Computed values

* Ca2Au3Ga4Al (space group C222), Sn_Ga defect (site 2 of 3), sublattice concentration 1/12: DFT-PBEsol ΔE_sub 0.20 eV
* MoAs2 (space group C2/m), Al substituting for Mo, 1 in 12: r2SCAN+rVV10 ΔE_sub 1.48 eV
* rock-salt MgSe (space group Fm-3m), Ni substituting for Mg, 1 in 27: MACE-MPA-0 (machine-learned potential) ΔE_sub 3.04 eV
* Sc2HfP2 (space group P4/mbm), Te_P defect, sublattice concentration 1/16: DFT (r2SCAN) ΔE_sub 1.67 eV
* Li2MgCdBi2 (space group P-4m2), Be_Mg defect, sublattice concentration 1/4: r2SCAN+D3(BJ) ΔE_sub 1.73 eV
* IrPt4Pd3 (space group C2/m), Zn substituting for Pd (next to 4 Pd and 8 Pt), 1 in 12: PET-OMat-S (machine-learned potential) ΔE_sub -1.15 eV
* CaMo6Se8 (space group R-3), P_Se defect (next to 1 Ca and 3 Mo), sublattice concentration 1/16: DFT (r2SCAN) ΔE_sub 1.21 eV
* Ga3VO7 (space group R3m), Cd_Ga defect, sublattice concentration 1/9: DFT (r2SCAN) ΔE_sub 4.04 eV
* SrAl4O7 (space group C2/c), Rb_Sr defect, sublattice concentration 1/4: DFT-PBEsol ΔE_sub 5.34 eV
* Ca5Sn3H (space group Fmmm), Pb substituting for Ca (4-fold site), 1 in 20: DFT-PBEsol ΔE_sub 0.82 eV
* Hf3Zr3CN5 (space group Pmm2), O_N defect (site 3 of 5), sublattice concentration 1/10: OFR2 (remark: doubtful: it includes the strain energy of another functional's geometry) ΔE_sub -1.26 eV
* Ti5CrN6 (space group C2/m), W_Ti defect (site 3 of 3), sublattice concentration 1/15: hybrid DFT (HSE06) (remark: not the ground state; doubtful: it includes the strain energy of another functional's geometry) ΔE_sub 3.81 eV
* B-Ta2O5, Sb_Ta defect, sublattice concentration 1/8: hybrid DFT (HSE06) ΔE_sub 5.72 eV
* Pb4SnS4Se (space group C2), Sb_Sn defect, sublattice concentration 1/5: hybrid DFT (HSE06) (remark: doubtful: the cells may differ in a second way, such as a distortion that only some of them made, so their differences needn't come from the stated change) ΔE_sub 0.91 eV
* Mg3Cd3SSe5 (space group Cm), Bi_Mg defect (site 2 of 3), sublattice concentration 1/9: AM05 (remark: doubtful: it includes the strain energy of another functional's geometry) ΔE_sub 3.30 eV
* Hf2Zr2S3Se5 (space group Pm), In_Zr defect (next to 1 S and 5 Se), sublattice concentration 1/4: HSE06+D3(BJ) (remark: doubtful: it includes the strain energy of another functional's geometry) ΔE_sub 4.47 eV
* Li3NbO4 (space group I-43m), Al_Nb defect, sublattice concentration 1/4: hybrid DFT (HSE06) ΔE_sub 5.34 eV
* wurtzite ZnSe, Ge_Zn defect, sublattice concentration 1/18: DFT-PBEsol ΔE_sub 1.87 eV
* Ti3Nb2VN6 (space group Pmm2), W_Nb defect (site 1 of 2), sublattice concentration 1/8: PET-OMat-S (machine-learned potential) ΔE_sub 1.81 eV
* Sc2Zr3N4 (space group P-3m1), In substituting for Sc, 1 in 8: MS-PBEl (remark: doubtful: it includes the strain energy of another functional's geometry) ΔE_sub 5.63 eV
* InGaAl2P4 (space group I-4), Cd_Al defect (site 2 of 2), sublattice concentration 1/10: hybrid DFT (HSE06) (remark: doubtful: it includes the strain energy of another functional's geometry) ΔE_sub 2.42 eV
* Ba3SiO (space group Pnma), S_O defect, sublattice concentration 1/8: optB86b-vdW (remark: doubtful: it includes the strain energy of another functional's geometry) ΔE_sub 2.02 eV
* Sr4SiGe3 (space group Pmm2), Pb substituting for Ge (site 3 of 3), 1 in 12: DFT (r2SCAN) ΔE_sub 0.28 eV
* Mg3Zn8Al (space group R3m), Sn substituting for Al, 1 in 4: SCAN+rVV10 (remark: doubtful: it includes the strain energy of another functional's geometry) ΔE_sub 0.49 eV